DFT results

[r²SCAN] trigonal Pt3Zn2Zr [No. 164]: interband ε2 at 0.5 eV = 126, interband ε2 at 0.75 eV = 51, interband ε2 at 1 eV = 32, interband ε2 at 1.25 eV = 23, interband ε2 at 1.5 eV = 22, interband ε2 at 2 eV = 16